Calculated properties

* wurtzite AlN in P6_3mc, O_i defect, spin-1/2 center with charge -1, near-Cs symmetry: r²SCAN on HSE06 geometries (remark: this charge is never the stable one) combined contribution of all aluminum atoms to the net spin magnetisation 0.03 electrons, combined contribution of all nitrogen atoms to the net spin magnetisation 0.73 electrons, combined contribution of all oxygen atoms to the net spin magnetisation 0.24 electrons
* corundum (Al2O3), C_O-N_O associate, spin-1/2 center with charge +2 and roughly C1 symmetry: PBEsol on HSE06 geometries combined contribution of all aluminum atoms to the net spin magnetisation 0.15 electrons, combined contribution of all carbon atoms to the net spin magnetisation 0.50 electrons, combined contribution of all nitrogen atoms to the net spin magnetisation 0.14 electrons, combined contribution of all oxygen atoms to the net spin magnetisation 0.20 electrons